[r2SCAN shifted to the HSE06 gap] Cs2In9Rb [I-4m2]: refractive index at long wavelengths = 5.87, electronic permittivity = 34.4, refractive index at 589 nm = 3.86, birefringence at long wavelengths = 1.322, birefringence at 589 nm = 0.829, onset of direct absorption at 1 per μm = 0.41 eV
[r²SCAN] FeMgRh4Zn2 [P4/mmm]: largest spin moment within a sphere = 3.39 μB
[r2SCAN shifted to the HSE06 gap] Zr(SeO3)2 [P21/c]: refractive index at 589 nm (at 8° from c) = 1.79, refractive index at 589 nm (along b) = 1.92, refractive index at 589 nm (nearly perpendicular to the bc plane) = 1.95
[r2SCAN+rVV10] Ca2La3Bi3 [P63/mcm]: mean Bader basin volume (Ca) = 15.8 Å³, mean Bader basin volume (La) = 29.9 Å³, mean Bader basin volume (Bi) = 46.4 Å³
[r²SCAN] Al2CrV3 [Cmmm]: largest spin moment within a sphere = 2.46 μB
[HSE] CuSiF6·4H2O [P2_1/c]: theoretical band gap = 5.11 eV
[r²SCAN] As4Ca2NiPt3 [P-4m2]: width of hyperbolic range = 0.00 eV, mean interband ε2 from 800 to 2500 nm = 36
[r²SCAN] Au2MgZr [Fm-3m]: unscreened plasma energy of free electrons = 5.32 eV, lowest plasmon = 11.89 eV, plasmonic quality −ε1/ε2 at 633 nm = 0.16, sunlight absorbed by an opaque piece = 43 %, daylight through a 10 nm film = 40 %, mean interband ε2 from 800 to 2500 nm = 27